1. baddeleyite (ZrO₂): PBEsol ΔE vs. fluorite phase -47.93 meV per atom
2. rutile HfO2 [P42/mnm]: MS2 (remark: doubtful: it includes the strain energy of another functional's geometry) ΔE vs. fluorite phase -15.80 meV per atom